{"formula": "alpha-GeSe", "sg": "Pnma", "case": "W on Ge's site", "xc": "HSE06", "remark": "this charge state isn't settled", "r_min(W–Se), charge state q = +1 [Å]": 2.55, "Δr(W) from the lattice site, q = +1 [Å]": 0.86, "r_min(W–Se), charge state q = 0 [Å]": 2.56, "Δr(W) from the lattice site, q = 0 [Å]": 0.94, "r_min(W–Ge), charge state q = -1 [Å]": 2.51, "Δr(W) from the lattice site, q = -1 [Å]": 0.96}
{"formula": "Mo(110) surface with a 1/2 ML (2×1) oxygen overlayer in threefold sites", "case": "Ge atom (bonded to 4 H) of intact adsorbed GeH4, adsorption density 0.89 nm⁻²", "xc": "RPBE ΔSCF on r2SCAN+rVV10 geometries", "remark": "its lab check passed, but had no case like this; a 3p hole stands in for the 3d one; at best metastable, as a reacted form is lower", "BE(Ge 3d5/2) relative to the Fermi edge with single-line experimental calibration [eV]": 30.23}
{"formula": "anion dissociation (ReF₂⁻ → ReF⁻ + F, gas phase)", "xc": "ωB97M-V//ωB97X-D3(BJ)", "remark": "not checked against measurements", "dissociation energy (T = 0 K) [eV]": 6.06}
{"formula": "adsorbed atomic silicon on Si-terminated Mo₅Si₃(110)", "case": "supercell area of 1.01 nm²", "xc": "optB88-vdW//rev-vdW-DF2", "remark": "not checked against measurements; at best metastable in rev-vdW-DF2; lies above a mixture of thinner and denser layers in rev-vdW-DF2", "E_f per adsorbate at 15.9 nm⁻² (average, referenced to SiH₄(g) and H₂(g)) [eV]": 0.03}
{"formula": "CH2CC(O)CCHCHC adsorbed on Ir(111)", "xc": "rev-vdW-DF2", "remark": "this method missed its lab check", "E_form (ref. CH₄(g), H₂O(g), H₂(g)) [eV]": 7.35}
{"formula": "a 5-layer stack of BN in Ab Ca Bc Ca Ab stacking", "case": "sites lettered from the bottom, anions in capitals", "xc": "rev-vdW-DF2 with spin-orbit coupling", "remark": "not checked against measurements", "K-point valence band edge referenced to the upper vacuum level [eV]": -5.813, "VBM weight on layer 1 from the bottom [%]": 0.00, "VBM weight on layer 2 from the bottom [%]": 0.00, "VBM weight on layer 3 from the bottom [%]": 100, "VBM weight on layer 4 from the bottom [%]": 0.00, "VBM weight on layer 5 from the bottom [%]": 0.00}
{"formula": "atomic Cl adsorbed on Co/Si-terminated CoSi(100) precovered with 20.5 Co per nm²", "case": "1.17 nm² cell", "xc": "rev-vdW-DF2", "remark": "this method missed its lab check on clean surfaces", "adsorption energy (negative values indicate binding) [eV]": -3.95, "ΔE_ads relative to the clean surface (positive = weaker adsorption) [eV]": -0.49}
{"formula": "gas-phase reaction SiH2Br2 → SiHBr + HBr", "xc": "r2SCAN+rVV10//ωB97M-V", "remark": "the same calculation in ωB97M-V missed its lab check on main-group barriers; the saddle lies below the separated products", "ΔH‡_298 (single step) [kJ mol⁻¹]": 250.4}
{"formula": "a shorted capacitor of polar (Pca21) HfO2 (001) between Ni-ended NiSi2(001) electrodes", "case": "8 cation planes thick, fluorite-type NiSi2 strained to fit the film, abrupt single-domain model, polarization counted from cubic fluorite", "xc": "PBEsol on r2SCAN+rVV10 geometries", "remark": "not checked against measurements; the electrode is strained by up to 6.7%", "normal component of the electric field within the film (negative if directed against the polarisation) [MV/cm]": 0.7}
{"formula": "the reaction Ru(cymene)(chd)* → Ru(cyclo[C(CH(CH3)2)CHCHC(CH2)CHCH])(chd)* + H* on Ru(0001) precovered with 10.1 H per nm²", "case": "1.59 nm² cell, chd: 1,3-cyclohexadiene, cymene: p-cymene", "xc": "RPBE//rev-vdW-DF2", "remark": "the search may have missed a lower arrangement of the layer", "ΔEa,app (covered − clean), with gas-phase reference states [eV]": 0.39}
{"formula": "one Ir atom on free-standing pristine graphene, at 2% biaxial tension", "xc": "RPBE on r2SCAN+rVV10 geometries", "remark": "not checked against measurements", "through-sheet diffusion barrier from where the atom lands [eV]": 6.69}
{"formula": "amorphous InGaZnO4 of low density (4.75 g/cm³)", "case": "O atom (neighbours Ga at 1.78 Å (which has 4 O), Zn at 1.92 Å (4 O), Zn at 1.94 Å (3 O); 2.42 Å from the defect) at an O vacancy holding two H (charge +1; as two H on metals; the missing O was bonded to 1 In and 3 Zn; nearest metals Zn at 1.8 Å, In at 2.0 Å, Zn at 2.1 Å, Zn at 3.0 Å and Zn at 3.1 Å)", "xc": "LAK on r2SCAN geometries", "remark": "a learned potential made the glass; the structure isn't a minimum in HSE06; this form is never the stable one in HSE06", "integrated s spin density within the atom's PAW sphere [electrons]": 0.004, "atomic p spin population (PAW sphere) [electrons]": 0.115}
{"formula": "the reaction CHNC* → CH* + CN* on Rh(111)", "xc": "harmonic transition-state theory on r2SCAN+rVV10//rev-vdW-DF2", "remark": "the same calculation in rev-vdW-DF2 missed its lab check on barriers; the slab's lower magnetic state isn't used", "log10(kf/s⁻¹) at 200 °C": 7.4, "log10(kf/s⁻¹) at 300 °C": 8.5, "log10(kf/s⁻¹) at 400 °C": 9.2, "log10 of the reverse rate constant in s⁻¹ at 300 °C, per site at unit coverages": 0.1}
{"formula": "monoclinic Hf₀.₅Zr₀.₅O₂, space group P21/c, doped with strontium (3.12% of cation sites) and containing 1.56% compensating oxygen vacancies", "case": "epitaxially strained to the (001) plane of the polar phase at -3% biaxial strain, in its own lowest-energy orientation, single Zr₁₆Hf₁₅SrO₆₃ SQS", "xc": "PBEsol", "remark": "not checked against measurements", "smallest pseudocubic lattice constant [Å]": 4.889, "second-longest pseudocubic lattice parameter [Å]": 5.095, "long-axis lattice parameter of the pseudocubic cell [Å]": 5.414}
{"formula": "amorphous InGaO_x (In/Ga = 1/1)", "case": "O atom (of those within 4 Å) whose 1s level changes most at an O vacancy holding one H (charge -1; with two electrons trapped on metals)", "xc": "HSE06 ΔSCF on r2SCAN geometries", "remark": "not checked against measurements; a learned potential made the glass; some sites may ionize in a larger cell; most sites are probably less stable than at charge +1", "1σ width of the O 1s core-level shift (CLS) distribution for 10 sites [eV]": 0.29}
{"formula": "aqueous conversion of [In(C3H2O4)(H2O)4]⁺ (octahedral, singlet, ligand bound by 2 carboxyl O) to [In(C3H3O4)(OH)(H2O)4]⁺ (octahedral, singlet, ligand bound by 1 carboxyl O, protonated at carboxyl O)", "case": "balanced by liquid water; ligand, in any protonation state: malonate", "xc": "LC-ωPBE-D3(BJ)/SMD//B3LYP-D4 with no outer waters", "remark": "not checked against measurements", "change in standard Gibbs free energy at 25 °C [kJ mol⁻¹]": 21.0}